Calculated properties

## LiFeP2O7 (lithium iron(III) diphosphate) in P-1
r2SCAN+U results
mass density: 3.11 g cm⁻³

## Sc2Ta3Ir5 in P2_1/m
r2SCAN meta-GGA results
mass density: 16.26 g cm⁻³
energy relative to the most stable decomposition products: 32 meV/atom
cohesive energy: 7.56 eV per atom
N(EF): 0.41 per eV per atom